First-principles data

r2SCAN molecular dynamics run on pristine gold (111) surface, recoil ejection of Au from the surface, kick along the outward normal to the Au atom, which has 9 Au-Au bonds to the surface and is outermost, 0.87 nm² cell at 0 K (remark: not checked against measurements) finished: estimated final outward KE of ejected Au following a recoil of 4.587 eV = 0.18 eV, estimated final outward KE of ejected Au following a recoil of 6.109 eV = 1.77 eV